Crystal, Space group, Functional, Remark, Result
Ag₂CuS₄Si, I4̄, DFT (r2SCAN), -, field gradient Vzz (Cu) -0.26 ×10²¹ V/m²; field gradient's asymmetry (Cu) 0.00; quadrupole coupling size (Cu) 1.40 MHz; highest NQR line (Cu) 0.700 MHz; field gradient Vzz (Si) -0.06 ×10²¹ V/m²; field gradient's asymmetry (Si) 0.00
molybdenum platinum silicide MoPt₂Si₃, Pmc2₁, DFT (r2SCAN), -, permittivity at 633 nm (ε1) 13; permittivity at 633 nm (ε2) 18
yttrium phosphide Y₂P, R3̄m, r2SCAN+rVV10, -, colour CIELAB (L*) 60; colour CIELAB (a*) 7; colour CIELAB (b*) -7; colour CIELAB (C*) 10
Ag8AuZn2, C2/m, DFT (r2SCAN), -, bulk modulus 109 GPa
Cl₂Cs₂I₄U, C2/m, r2SCAN+U shifted to the HSE06 gap, -, refractive index at 589 nm (at 48° from c) 1.86; refractive index at 589 nm (at 40° from a) 1.96; refractive index at 589 nm (along b) 1.98
Cs2Sn(PO4)2, P-3, hybrid DFT (HSE06), -, calculated least direct gap 5.75 eV; calculated band gap with spin-orbit coupling 5.73 eV; calculated least direct gap with spin-orbit coupling 5.73 eV
W3Cr4, I4/mmm, DFT (r2SCAN), -, "sizes of spin moments (with spin-orbit coupling, Cr) 1.70 μB"
TaNi2, I4/mmm, DFT (r2SCAN), "metallic, and in good metals electrons carry most of the heat", electronic thermal conductivity by Wiedemann Franz at 300 K 40 W/(m K); bulk over shear modulus 2.72; longitudinal sound speed 5.23 km/s; transverse sound speed 2.60 km/s; mean sound speed 2.92 km/s; Debye temperature 370 K; minimum lattice thermal conductivity 1.1 W/(m K)
intermetallic Ti₂CoGa₃, P6₃/mmc, r2SCAN+SOC, -, "orbital moments (spins along c, Ti) -0.001 μB; orbital moments (spins along c, Co) 0.052 μB; orbital moments (spins along a, Ti) -0.007 μB; orbital moments (spins along a, Co) 0.047 μB"
LiTl4Pa3Se8, R-3m, r2SCAN+rVV10, -, "sizes of spin moments (with spin-orbit coupling, Pa) 0.96 μB"
scandium aluminum germanide ScAlGe₂, I4/mmm, DFT (r2SCAN), -, mean Bader charge (Sc) 1.49 e; mean Bader charge (Al) 0.97 e; mean Bader charge (Ge) -1.23 e
sodium tetrahydroxyborate (NaB(OH)₄), P2₁2₁2₁, DFT (r2SCAN), -, field gradient Vzz (Na) 1.22 ×10²¹ V/m²; field gradient's asymmetry (Na) 0.45; quadrupole coupling size (Na) 3.07 MHz; highest NQR line (Na) 1.58 MHz; field gradient Vzz (B) -0.182 ×10²¹ V/m²; field gradient's asymmetry (B) 0.93
Ti2VB4, Immm, DFT (r2SCAN), -, states at the Fermi level 0.35 per eV per atom
TlBaNbS4, Pnma, r2SCAN+rVV10, -, mean Bader basin volume (Tl) 32.1 Å³; mean Bader basin volume (Ba) 26.6 Å³; mean Bader basin volume (Nb) 13.9 Å³; mean Bader basin volume (S) 31.8 Å³
SrSnBr4, C2/m, r2SCAN+rVV10, -, "electrons per atom (filled shells, Sn 5s) 2.0; band centre from the valence band top (filled shells, Sn 5s) -4.94 eV; electrons per atom (filled shells, Sn 5p) 1.4; electrons per atom (filled shells, Br 4p) 5.5; band centre from the valence band top (filled shells, Br 4p) -2.24 eV"
Sr2BiSnO6, P21/c, DFT (r2SCAN), -, states at Fermi level with spin-orbit coupling 0.19 per eV per atom